1. Ge3SeTe2 (No. 59): TPSS (remark: doubtful) electron band mass 0.13 m_e
2. Cs3Ag3As2 (No. 166): rMGGAC electron band mass 0.43 m_e
3. Rb2TiWN4 (I-4), +2% biaxial strain in the (001) plane, other dimensions held: hybrid DFT (HSE06) electron band mass 0.51 m_e
4. BiO2 (No. 15), +3% biaxial strain in the (001) plane: DFT (r2SCAN) electron band mass 0.72 m_e
5. C3H6N8 (No. 2), at 0.5 GPa: DFT (r2SCAN) (remark: doubtful) electron band mass 4.05 m_e
6. Te2Se (No. 186): TASK electron band mass 0.17 m_e
7. Ruddlesden-Popper Ba2SnO4 (No. 139), at 3 GPa: mBJ electron band mass 0.47 m_e
8. Cs2KMoBr6 (No. 225): r2SCAN+rVV10 (remark: doubtful) electron band mass 1.64 m_e
9. Sr3SnH2 (No. 63): r2SCAN+rVV10 electron band mass 0.24 m_e
10. Ca4Bi2O (No. 139), +1.5% uniaxial strain along [100]: DFT-PBEsol electron band mass 0.20 m_e
11. SeS (No. 5): rev-vdW-DF2 electron band mass 0.58 m_e
12. PbBeZn2S4 (P3m1), on the lattice of PbBeZn2Se4: HLE17 electron band mass 1.28 m_e
13. SnWO5 (No. 5), +2% uniaxial strain along [010]: DFT (LDA) electron band mass 1.24 m_e
14. C10H14O4Pt (No. 2), at 1.5 GPa: HSE12 electron band mass 2.34 m_e
15. PbCd3SeTe3 (No. 25), +1% biaxial strain in the (001) plane: DFT (r2SCAN) electron band mass 0.27 m_e
16. Na2ScInCl6 (R3), +2.25% uniaxial strain along [1-100]: DFT-PBEsol (remark: doubtful) electron band mass 4.84 m_e